Simulation summary

At the B3LYP-D4/C-PCM level, the first transition state in the aqueous cleavage of the Si-Ge bond of Si(GeH3)(OH)2-GeH3 (a cluster model of SiGe) by water (helped by ethylenediamine) (3 further explicit waters, etchant at 1 mol/L, associative path; at this point: Si-O forms and H transfer) shows a Si–Ge distance to the leaving group of 2.413 angstrom, a magnitude of the imaginary vibrational frequency of 355 cm⁻¹, a forming Si–O bond distance of 1.916 angstrom and an entering group–reaction centre–leaving group angle of 89 degrees.